[MACE-MPA-0 (machine-learned potential)] ordered Ba0.5Sr0.5TiO3 [R3m] (remark: doubtful: the cell and its end members may not have kept one structure): excess enthalpy over a mechanical mixture of R3m BaTiO3 and R3m SrTiO3 = 7.962 meV/atom